DFT results

formula	symmetry	case	functional	result
CrRh4	I4/m, #87	-1% uniaxial deformation along [100]	DFT (PBEsol)	electronic DOS in a window of about ±0.2 eV centered on the Fermi energy 1.130 states/eV per atom; DOS spin polarization near E_F 9.90 %; maximum spin magnetic moment on a single atom 1.508 μB; strain-induced change in total energy 1.416 meV per atom; stress along the uniaxial loading direction (positive for tension) -3.447 GPa
Cr4Ru	I4/m, #87	biaxially strained by +2% in the (001) plane	r2SCAN meta-GGA	electronic DOS in a window of about ±0.2 eV centered on the Fermi energy 1.094 states/eV per atom; strain-induced change in total energy 15.07 meV per atom; mean in-plane stress σ_∥ (positive = tensile) 9.850 GPa